DFT results

r2SCAN+rVV10 run on Cs₂TcP₂ (space group Ibam) finished: resistivity × MFP, worst axis = 372 ×10⁻¹⁶ Ω m², spin polarisation of the current = 13 %
DFT-r2SCAN run on CaZr₂Zn₃ (space group P4/mmm) finished: resistivity × MFP, worst axis = 56.3 ×10⁻¹⁶ Ω m²
DFT-r2SCAN run on CaMg₂Ga₄ (space group C2/c) finished: resistivity × MFP, worst axis = 28.8 ×10⁻¹⁶ Ω m²
DFT-r2SCAN run on epsilon-AuSn₂ finished: resistivity × MFP, worst axis = 35.3 ×10⁻¹⁶ Ω m²